Calculated properties

W2MoO9 (space group Cmmm) by PET-OMAD-S (machine-learned potential) → average volume per atom 15.0 Å³ per atom
ZrSi3O8 (space group Fmm2) by rigid-ion Morse (force field) → average volume per atom 21.2 Å³ per atom
CuPt-ordered GaP0.5As0.5 (space group R3m) by GFN1-xTB (tight binding) → average volume per atom 23.2 Å³ per atom
Mo4Cr2CN (space group P-3m1) by PET-OMat-S (machine-learned potential) → average volume per atom 12.8 Å³ per atom